With r²SCAN+rVV10, we obtain for a (100)-oriented surface of Ru2SrGeAs [I4mm] (film thickness 4.2 Å) a work function of 4.00 eV.
With rVV10, we obtain for a 2D form of NbTiSe [P4/nmm] (1L nanosheet) a work function of 4.50 eV.
Calculations on a (010)-oriented surface of Zn2NiSc3 [Cmmm] (film thickness 6.9 Å) with optB88-vdW yield a work function of 3.42 eV.
Calculations on a (100)-oriented surface of Al2CuAu7 [I4/mmm] (film thickness 8.3 Å) with HSE06 yield a work function of 4.74 eV.
With HSE06, we obtain for a (110)-oriented surface of Au2SrGe2 [P4/nmm] (film thickness 6.7 Å) a work function of 3.94 eV.
Calculations on a (11-20)-oriented surface of MoAs [P-6m2] (film thickness 5.0 Å) with r2SCAN yield a work function of 4.68 eV.
Calculations on a (11-20)-cut slab of RbTeF6 (film thickness ~8 Å, plane indexed on the ordered lattice, Br replacing the outermost F atoms) with HSE06 yield a work function of 7.08 eV.
With MS1, we obtain for a (010)-oriented surface of V5TaC6 [C2/m] (film thickness 13.3 Å) a work function of 4.23 eV.
With r2SCAN, we obtain for a (001)-oriented surface of Rh2Ir [I4_1/amd] (film thickness 22.8 Å) a work function of 5.37 eV.
Calculations on the (010) surface of MgPt2Si2 [C2/m] (10.3 Å film) with HISS yield a work function of 4.29 eV.
With r2SCAN, we obtain for a (11-20)-oriented surface of ordered ZrZnGa0.5Al0.5 [P-6m2] (film thickness 4.3 Å) a work function of 4.36 eV.
Calculations on a (110)-oriented surface of ordered Ta0.5Nb0.5Mo [P4/mmm] (film thickness 4.5 Å) with r2SCAN yield a work function of 4.50 eV.
With optB86b-vdW, we obtain for a (001)-oriented surface of RhTa [P2/m] (film thickness 18.1 Å) a work function of 4.66 eV.
Calculations on the (110) surface of TiTaWRu [P4mm] (8.9 Å film) with r²SCAN+rVV10 yield a work function of 4.72 eV.
Calculations on a (110)-oriented surface of YCa4Se5 [I4/mmm] (film thickness 11.6 Å) with r²SCAN+D3(BJ) yield a work function of 2.28 eV.
Calculations on a (010)-oriented surface of Ru3TiSc2Si3 [Amm2] (film thickness 5.8 Å) with vdW-DF3-opt2 yield a work function of 4.08 eV.
Calculations on the (11-20) surface of CaSn2 [R-3m] (11.1 Å film) with r2SCAN yield a work function of 3.95 eV.
With PBEsol, we obtain for a neutral vacant Ti site in a sheet of Ti2HfTe6 (36-atom supercell) a work function of 5.08 eV.
With LDA, we obtain for a (001)-oriented surface of YP5 [P2_1/m] (film thickness 5.2 Å) a work function of 4.84 eV.
With PBEsol, we obtain for a (100)-oriented surface of TaHfC2 [P4/nmm] (film thickness 6.4 Å) a work function of 3.91 eV.
Calculations on a (100) film of HfPd2Au6 (about 12 Å thick (on the ordered crystal's own axes), with Ag for the outermost Au) with HSE06 yield a work function of 4.19 eV.
With vdW-DF-C09, we obtain for a (100)-oriented surface of Zn2Pd5Mg [I4/mmm] (film thickness 8.2 Å) a work function of 4.36 eV.
With HSE06, we obtain for the (110) surface of TiAuZn2 [F-43m] (6.6 Å film) a work function of 4.40 eV.
With r2SCAN, we obtain for a (110)-oriented surface of Pt2RhTi3 [P4/mmm] (film thickness 8.0 Å) a work function of 4.13 eV.
With HSE06, we obtain for a (10-11)-oriented surface of Ga2Ir2Ta2Zr [R-3m] (film thickness 3.7 Å) a work function of 4.61 eV.
With PBEsol, we obtain for a (010)-oriented surface of Ga5Rh6Sc [Cmmm] (film thickness 6.4 Å) a work function of 4.88 eV.
Calculations on a neutral As-on-Se antisite in a sheet of AsSeCl (36-atom cell) with WC yield a work function of 5.64 eV.
Calculations on a (010)-oriented surface of ZnY6Se5 [C2/m] (film thickness 6.1 Å) with r²SCAN+SOC yield a work function of 2.76 eV.
Calculations on a (110)-oriented surface of Ag2YBa [P4/mmm] (film thickness 5.3 Å) with PBEsol yield a work function of 2.67 eV.
With r2SCAN, we obtain for the (101) surface of MgSc4Al5 [P4/mmm] (9.3 Å film) a work function of 3.65 eV.
Calculations on the (110) surface of NbWO4 [I41md] (4.9 Å film) with PBEsol yield a work function of 4.88 eV.
With r2SCAN, we obtain for the (100) surface of LaCuZnGa2 [I-4m2] (8.5 Å film) a work function of 3.64 eV.